Task: estimate the r²SCAN result for LaCo2Zn3 in Pmma.
Answer: bulk modulus 87 GPa

Q: What does r²SCAN give for Ta₄GeB in P4/mcc?
A: The bulk modulus is 232 GPa.

Task: estimate the r2SCAN+rVV10 result for Rb₈Sb₂Se in Immm.
Answer: bulk modulus 13 GPa

Task: estimate the r²SCAN result for B2 RuV.
Answer: bulk modulus 250 GPa

Q: What does r²SCAN give for Ni3InSnSe2 in R-3m?
A: The bulk modulus is 82 GPa.

Q: What does r²SCAN give for MgPd9In2 in P4/mmm?
A: The bulk modulus is 154 GPa.

Task: estimate the r²SCAN result for Al₂Cu₂PtRhTi₂ in P-4m2.
Answer: bulk modulus 179 GPa

Q: What does r²SCAN give for PdRhGe₂ in P2₁/m?
A: The bulk modulus is 155 GPa.